Simulation summary

We ran HSE06 ΔSCF on r²SCAN+rVV10 geometries on a C atom (in a molecule with no bond to the surface; bonded to H and 2 N; C-N 1.33 Å) of intact adsorbed 1,2,4-triazole on a-SiO2 with OH coverage of 4.1 nm⁻² (surface coverage 0.69 nm⁻²) (remark: its lab check passed, but had no case like this; one small patch, and a learned potential made the glass; the surface is metastable, as it has a lower form) and found that its core-level C 1s binding energy (from the vacuum level of the adsorbate-free surface, calibrated to one measured line) is 292.98 eV.